DFT results

C5MoSi2Ta2 (P3m1) by HSE12 -> density of states within about 0.4 eV of the Fermi level 0.286 states/eV per atom